Computed values

formula	space group	case	method	closest boron–sulfur distance, charge state 0 [Å]	magnitude of the B displacement from its lattice site for defect charge 0 [Å]	closest boron–sulfur distance, charge state -2 [Å]	magnitude of the B displacement from its lattice site for defect charge -2 [Å]
stibnite diantimony trisulfide	Pnma, orthorhombic	boron dopant on an antimony site (BSb), 4c Wyckoff site, 6 S neighbors, mean distance 2.84 Å	DD-RSH-CAM	1.83	1.14	1.78	1.39